Formula & Symmetry & Case & Method & Shortest Si···Si pair distance d_min [angstrom] \\
\hline
ordered Si0.5Ge8.5C & Pm, monoclinic & distant pair & r2SCAN & 3.873 \\
Sr2Ga6Al7Si & P1 & middle pair & r2SCAN & 3.435 \\
Al5SiAs2Sb4 & P1, triclinic & short dopant–dopant distance & r2SCAN & 3.967 \\
Al7SiP6As2 & P1 & close pair & r2SCAN & 3.733 \\
La8SiSb5Bi2 & Fmmm, orthorhombic & pair in the middle configuration & r2SCAN & 6.491 \\
W4SiSe7 & P-6m2, hexagonal & short dopant–dopant distance & r2SCAN+rVV10 & 2.492 \\